PBEsol ΔSCF on r2SCAN+rVV10 geometries run on bare GaAs(110) surface, surface As atom (bonded to 3 Ga, and to Mo of the adsorbate; 0.2 Å below the adsorbate-free surface's top heavy atom) beside intact adsorbed MoF6, θ = 0.74 nm⁻² (remark: its lab check passed, but had no case like this) finished: EB(As 3d5/2) − EB(substrate As 3d5/2) = 0.20 eV
PBEsol ΔSCF on r2SCAN+rVV10 geometries run on bare InAs(110), surface As atom (bonded to 3 In, and to Zn of the adsorbate; 0.3 Å below the adsorbate-free surface's top heavy atom) beside the adsorbed product of the step ZnEt2 → ZnEt* + Et*, coverage 0.64 per nm² (remark: its lab check passed, but had no case like this; the product may have lower forms) finished: EB(As 3d5/2) − EB(substrate As 3d5/2) = 0.12 eV